Calculated properties

## alpha-quartz SiO$_2$(0001) bearing 9.7 geminal silanol groups per square nanometer, surface Si atom (bonded to 3 O, and to O of the adsorbate; 1.0 Å below the adsorbate-free surface's top heavy atom) beside reacted atomic O (turned into HO2 (with OH from the slab, on Si)), at a coverage of 0.70/nm²
PBEsol ΔSCF on r2SCAN+rVV10 geometries results
remark: its lab check passed, but had no case like this; other products may be lower
core-level Si 2p3/2 binding energy (from the vacuum level of the adsorbate-free surface, calibrated to one measured line): 108.39 eV
core-level Si 2p3/2 binding-energy shift (relative to the substrate's own line): -0.05 eV

## Si(100)-(2×1) with one NH$_2$ and one H coadsorbed on each dimer in a non-alternating arrangement along the row, surface Si atom (bonded to N and 2 Si, and to O of the adsorbate; 1.5 Å below the adsorbate-free surface's top heavy atom) beside reacted H2O2 (split into H2O (with no bond to the surface) and O (on Si)), at a coverage of 0.85/nm²
HSE06 ΔSCF on r2SCAN+rVV10 geometries results
remark: other products may be lower
core-level Si 2p3/2 binding energy (from the vacuum level of the adsorbate-free surface, calibrated to one measured line): 104.79 eV
core-level Si 2p3/2 binding-energy shift (relative to the substrate's own line): 1.43 eV

## clean (010) face of orthorhombic NiSi (Pnma, shortest axis b), surface Si atom (bonded to 4 Ni and Si, and to Cl of the adsorbate; 0.1 Å above the adsorbate-free surface's top heavy atom) beside reacted SiHCl3 (split into Cl2HSi (on Ni and Si) and Cl (on Si)), at a coverage of 0.89/nm²
RPBE ΔSCF on r2SCAN+rVV10 geometries results
remark: its lab check passed, but had no case like this; the thin slab distorts; the surface is metastable, as it has a lower form; other products may be lower
core-level Si 2p3/2 binding energy (from the Fermi level, calibrated to one measured line): 99.93 eV
core-level Si 2p3/2 binding-energy shift (relative to the substrate's own line): 0.25 eV

## β-Si3N4(0001) with 6.0 NH2 and 6.0 NH per nm², surface Si atom (bonded to 4 N; 2.9 Å below the surface's top heavy atom; one of 9 alike)
HSE06 ΔSCF on r2SCAN+rVV10 geometries results
remark: its lab check passed, but had no case like this
core-level Si 2p3/2 binding energy (from the vacuum level, calibrated to one measured line): 104.72 eV